Crystal; Symmetry; System; Functional; Remark; Result
WSSe; No. 6; neutral V_W (site 2 of 4), pure-element reservoirs, 24-atom supercell; PBE+D3(BJ); -; defect formation energy 5.44 eV
GaCo3 (0001) surface; No. 194; 4.0 Å thick layer; SevenNet-l3i5 (machine-learned potential); -; surface energy σ 1.85 J/m2
bcc Fe (1 1 0) surface; No. 229; 10.0 Å thick layer; DFT-PBE; doubtful; magnetization M 2.47 μB per atom
CrSi; P213; (001) surface, 9.1 Å film; DFT (r2SCAN); doubtful: it includes the strain energy of another functional's geometry; surface energy σ 2.27 J/m2
wurtzite CdO; P63mc; Ag substituting for Cd, under -1% of biaxial strain in the (0001) plane, 5.56% Ag; DFT-PBEsol; -; "total spin magnetic moment of the cell 1.074 μ_B; maximum local spin moment 0.311 μ_B"
ordered Hf0.5Ti1.5N; No. 38; -; PET-OMAD-S (machine-learned potential); -; bulk modulus B_0 194 GPa
Ge2SiN4; No. 6; neutral Si_Ge (site 2 of 4), simulation box of 28 atoms; HSE06@PBE; -; "calculated largest energy gap near the Fermi level 4.465 eV; calculated gap between the highest occupied and lowest unoccupied levels 4.465 eV"
Al3Ga3PtPd3La2; No. 156; -; DFT-PBEsol; -; "DOS within ~0.4 eV of E_F 0.433 states/eV per atom; ΔH_mix relative to La2Pd4Ga3Al3 (P6/mmm) and La2Pt4Ga3Al3 (P6/mmm) -3.430 meV/atom"
Ni9PtFeMn; No. 38; -; DFT (LDA); -; magnetization M 0.91 μB per atom
MgGeN2; P3m1; (11-20) surface, 4.8 Å film; DFT-PBEsol; -; CBM depth below vacuum 4.41 eV
RuNi (1 1 0) surface; No. 123; 7.2 Å thick layer; DFT (r2SCAN); doubtful: it includes the strain energy of another functional's geometry; surface energy σ 2.84 J/m2
MgGe2Br6; No. 164; Ga_Ge, 1-in-8 replacement; rVV10; -; "unit cell dimension a 3.982 angstrom; c-axis lattice parameter 18.95 angstrom; mean distance between the dopant and its 6 nearest neighbours 2.821 angstrom; ΔV_atom/V_atom -0.340 %"
MoTaN2; No. 156; neutral H_i, pure-element reservoirs, 32-atom supercell; DFT (r2SCAN); -; defect formation energy 2.04 eV
L12-ordered PtFe3 (1 1 1) surface; -; 4.3 Å thick layer; DFT-PBE; -; magnetization M 2.33 μB per atom
ordered RuGe0.5Si0.5 (0 0 1) surface; No. 4; 14.5 Å thick layer; DFT (LDA); -; workfunction 4.83 eV
TiGeSi (0 0 1) surface; No. 15; 10.8 Å thick layer; DFT-PBEsol; -; surface energy σ 1.92 J/m2